Crystal; System; Theory; Remark; Total energy minus the energies of bulk rutile (P42/mnm) and isolated H2O at 0 K [meV per cation]; E_bulk(parent crystal) − E_bulk(rutile, P42/mnm) [meV per cation]
anatase TiO2 (100) (bulk I41/amd, free-standing slab, 8 cation layers); 2×1 surface unit cell, area 72 Å², H2O adsorbed on both sides, 7 on each; r2SCAN+rVV10; "not checked against measurements; these methods wrongly put other TiO2 phases below rutile"; -160.2; -4.3